{"compound": "alpha-O3W", "space_group": "P4/ncc, #130", "method": "rVV10", "theoretical largest eigenvalue gap in the neighborhood of the Fermi level [eV]": 1.245, "theoretical E_gap (HOMO-LUMO) [eV]": 1.245, "lab value": "O3W (P21/c): band gap = 2.7 eV"}
{"compound": "Au3Ca2Pd2", "space_group": "C2/m, #12", "system": "(001) facet, slab thickness = 19.2 Å", "method": "HISS", "remark": "doubtful: it includes the strain energy of another functional's geometry", "E_surf [J/m2]": 1.02}
{"compound": "Cr2MnV", "space_group": "F-43m, #216", "system": "(110) facet, slab thickness = 4.0 Å", "method": "GGA-PBEsol", "remark": "doubtful", "E_surf [J/m2]": 3.29}
{"compound": "TaW3N4", "space_group": "P-6m2", "system": "(11-20) surface, 7.2 Å film", "method": "GGA-PBEsol", "E_surf [J/m2]": 2.29}
{"compound": "MoTa2Ti", "space_group": "Immm, #71", "system": "(010) facet, slab thickness = 4.6 Å", "method": "HISS+SOC", "D(E) averaged from about 0.2 eV below to about 0.2 eV above EF [states/eV per atom]": 0.947}
{"compound": "Se3Sn2", "space_group": "R-3m, #166", "system": "sheet, thickness 1 layer", "method": "r²SCAN", "theoretical band-gap energy [eV]": 0.00}
{"compound": "In5NAs4", "space_group": "I-4", "system": "neutral In vacancy (next to 1 N), 30-atom cell, from the pure elements", "method": "PET-OMat-S (machine-learned potential)", "E_f [eV]": 2.97}
{"compound": "α-OsP4", "space_group": "P2_1/c, #14", "system": "neutral missing phosphorus atom (VP) (next to 2 Os and 2 P), supercell of 30 atoms", "method": "r2SCAN+rVV10", "M_tot per cell [μ_B]": 0.998, "largest local spin magnetic moment μ_spin [μ_B]": 0.190}
{"compound": "BiNY2", "space_group": "P4/nmm, #129", "system": "(100) facet, slab thickness = 4.5 Å", "method": "GGA-PBEsol", "ionization potential (IP) [eV]": 3.65}
{"compound": "Mg3SeTe2", "space_group": "Cc", "system": "(010) surface, 20.0 Å film", "method": "BLYP", "CBM depth below vacuum [eV]": 3.07}
{"compound": "Ca2LaSe3", "space_group": "P-3m1, #164", "system": "neutral selenium self-interstitial (Se_i), supercell of 24 atoms", "method": "SOGGA", "D(E) averaged from about 0.4 eV below to about 0.4 eV above EF [states/eV per atom]": 0.190}
{"compound": "InO8V2Y", "space_group": "I-4m2, #119", "method": "r2SCAN+D3(BJ)-ATM", "directionally averaged hole effective mass (harmonic mean) [m_e]": 3.857}